According to GGA-PBEsol, a neutral Al-on-Ag antisite in BaAgAlGe2 in I-4m2 (25-atom cell, from the pure elements) has a formation energy E_f of 0.2 eV.

According to PET-OMat-S (machine-learned potential), the V_In× defect in ordered In0.25Al0.75As0.5Sb0.5 in Cmm2 (32-atom cell, chemical potentials of the pure elements) has a formation energy E_f of 2.5 eV.